Computed values

Calculations on Pt(001) on VN(001) (rock salt structure) with r²SCAN+rVV10 yield a W_sep of 2.59 J/m², a work of adhesion (lesser of the work of separation and twice the metal surface energy) of 2.59 J/m², a Young–Dupré contact angle of 88 deg and an equilibrium interface separation d_eq of 1.88 angstrom.